DFT results

Pb2SnTiO6 [P4mm] was studied in SevenNet-l3i5 (machine-learned potential), where its bulk modulus equals 98 GPa.
Within DFT (PBEsol), MgGeN2 [P3m1] is found to have a bulk modulus of 139 GPa.
Within DFT-LDA, WNi2Al [Fm-3m, #225] is found to have a bulk modulus of 247 GPa.
HYO2 [Pmn2_1, #31] was studied in PET-OMAD-S (machine-learned potential), where its bulk modulus equals 112 GPa.
PdAuIn8 [C222, #21] was studied in PET-OMAD-S (machine-learned potential), where its bulk modulus equals 57 GPa.
CuPt-ordered In0.5Ga0.5As was studied in PET-OMat-S (machine-learned potential), where its bulk modulus equals 51 GPa.
BSbO4 [I41/amd] was studied in SevenNet-0 (machine-learned potential), where its bulk modulus equals 199 GPa.
ordered CdS0.8Se0.2 [I4/mmm, #139] was studied in PET-OMat-S (machine-learned potential), where its bulk modulus equals 69 GPa.